* hexagonal HfZrN2 [P-6m2, No. 187]: DFT (PBE) lowest optical phonon at the zone centre (negative if imaginary) 158.2 cm⁻¹
* monoclinic RuPdGe2 [P2_1, No. 4]: SevenNet-0 (machine-learned potential) lowest optical phonon at the zone centre (negative if imaginary) 54.39 cm⁻¹
* CoNiGeSi [Pmm2]: PET-OMat-S (machine-learned potential) (remark: doubtful: it relaxed to a cell whose proportions differ from the given one's by over 8%) lowest optical phonon at the zone centre (negative if imaginary) 142.1 cm⁻¹
* rhombohedral Cd5S2SeTe2 [R3m, No. 160]: Stillinger-Weber (force field) lowest optical phonon at the zone centre (negative if imaginary) 36.31 cm⁻¹
* tetragonal RuFe2Ni [P4/mmm, No. 123]: DFT (PBE) lowest optical phonon at the zone centre (negative if imaginary) 141.9 cm⁻¹
* tetragonal Zn5S4Te [I-4m2, No. 119]: SevenNet-l3i5 (machine-learned potential) lowest optical phonon at the zone centre (negative if imaginary) 44.48 cm⁻¹
* monoclinic RuNiGe2 [P2_1, No. 4]: PET-OMat-S (machine-learned potential) lowest optical phonon at the zone centre (negative if imaginary) 104.1 cm⁻¹
* tetragonal Ni2MnFe [P4/mmm, No. 123]: MEAM (force field) (remark: doubtful: it relaxed to a cell whose proportions differ from the given one's by over 8%) lowest optical phonon at the zone centre (negative if imaginary) 99.21 cm⁻¹
* monoclinic BaLa2ZrO6 [P2_1/c, No. 14]: DFT (PBEsol) lowest optical phonon at the zone centre (negative if imaginary) -59.09 cm⁻¹, mean electronic relative permittivity 4.644, long-wavelength refractive index (mean over directions) 2.155
* ScZr3Si4 [Imm2]: PET-MAD-S 1.6 (machine-learned potential) lowest optical phonon at the zone centre (negative if imaginary) 155.1 cm⁻¹
* orthorhombic HfTaNbC3 [Imm2, No. 44]: PET-MAD-S 1.6 (machine-learned potential) lowest optical phonon at the zone centre (negative if imaginary) 114.8 cm⁻¹
* InGaAlP3 [Imm2]: SevenNet-l3i5 (machine-learned potential) lowest optical phonon at the zone centre (negative if imaginary) 81.60 cm⁻¹